Simulation summary

Compound	Space group	System	Functional	Remark	Result
cubic Ta5W3	Im-3m, #229	-	r²SCAN	-	DOS near EF (about ±0.4 eV) 0.893 states/eV per atom
SnGe3	R3m	-	r²SCAN	-	DOS near EF (about ±0.4 eV) 0.051 states/eV per atom
orthorhombic NbRu2ScSi2	Pmn21, #31	-	GGA-PBE	-	DOS near EF (about ±0.4 eV) 0.601 states/eV per atom
trigonal In2PSb	P3m1, #156	Hg(In) (next to 1 P and 3 Sb), substitution level 1/18	r2SCAN+D3(BJ)	-	DOS near EF (about ±0.4 eV) 0.100 states/eV per atom
tetragonal As2CuY	P4/nmm, #129	-	optB88-vdW	doubtful	DOS near EF (about ±0.4 eV) 0.235 states/eV per atom
rhombohedral C4Hf5N	R-3m, #166	-	r²SCAN	-	DOS near EF (about ±0.4 eV) 0.136 states/eV per atom
Ru2O3	C2/c	-	revPBE	-	DOS near EF (about ±0.4 eV) 0.496 states/eV per atom
monoclinic P4Ta	C2/c, #15	-	GGA-PBEsol	-	DOS near EF (about ±0.4 eV) 0.340 states/eV per atom
SrCaRu2O6	Amm2	-	GGA-PBE	-	DOS near EF (about ±0.4 eV) 0.672 states/eV per atom
hexagonal HfN2W	P-6m2, #187	-	GGA-PBEsol	-	DOS near EF (about ±0.4 eV) 0.301 states/eV per atom
TiVCN	R3m	neutral C vacancy, 28-atom cell	r2SCAN+rVV10	-	DOS near EF (about ±0.4 eV) 0.467 states/eV per atom
SnPbSi3CGe4	Cm	-	RPBE	-	DOS near EF (about ±0.4 eV) 0.183 states/eV per atom
trigonal AlGeMo	P3212, #153	Ga(Ge), substitution level 1/9	GGA-PBEsol	-	DOS near EF (about ±0.4 eV) 0.468 states/eV per atom
Si4Ge3Sn	P3m1	neutral Si vacancy (next to 1 Ge and 3 Si), 32-atom cell	DFT-LDA	-	DOS near EF (about ±0.4 eV) 0.167 states/eV per atom
Ti7C3N4	R3m	S substituting for N (site 3 of 4), 25% S	DFT-LDA	-	DOS near EF (about ±0.4 eV) 0.380 states/eV per atom
palladium	-	-	GGA-PBE	doubtful	DOS near EF (about ±0.4 eV) 1.660 states/eV per atom
rhombohedral Bi3SbV6	R3m, #160	-	SCAN	-	DOS near EF (about ±0.4 eV) 0.816 states/eV per atom
tetragonal Mn2S4Zn	I41/amd, #141	Ga(Zn), substitution level 1/4	GGA-PBEsol	-	DOS near EF (about ±0.4 eV) 0.582 states/eV per atom; near-EF spin polarization -69.90 %; net spin magnetisation per cell 15.28 Bohr magnetons; maximum local spin moment 1.856 Bohr magnetons
rhombohedral CHfN3Ti3	R3m, #160	N(C)[0], 32 atoms/cell	GGA-PBE	-	DOS near EF (about ±0.4 eV) 0.376 states/eV per atom
trigonal N2TaV	P3m1, #156	-	DFT-LDA	-	DOS near EF (about ±0.4 eV) 0.487 states/eV per atom
trigonal Cu2FI	P3m1, #156	-	GGA-PBE	doubtful	DOS near EF (about ±0.4 eV) 0.098 states/eV per atom
hexagonal Nb3Si6Ti7	P-62m, #189	-	LDA (VWN)	-	DOS near EF (about ±0.4 eV) 0.872 states/eV per atom
tetragonal caesium superoxide	I4/mmm, #139	N(O), 1-in-16 doping, with -2% equibiaxial strain parallel to (001)	BLYP	-	DOS near EF (about ±0.4 eV) 1.301 states/eV per atom
tetragonal HfN3NbZr	I4mm, #107	Nb(Hf)[0], 30 atoms/cell	GGA-PBEsol	-	DOS near EF (about ±0.4 eV) 0.348 states/eV per atom